According to DFT-r2SCAN, SnGa12Y4 [Im-3m] has a G of 22.5 GPa, a Young's modulus of 61.4 GPa, a Poisson ratio (ν) of 0.36, a volumetric mass density of 6.45 g/cc, a K of 73.7 GPa and a universal elastic anisotropy (AU) of 0.34.
According to DFT-HSE06, CoPb2TeO6 [P-1] has a calculated minimum direct band gap of 3.53 eV and a calculated energy gap including spin-orbit interaction of 3.37 eV.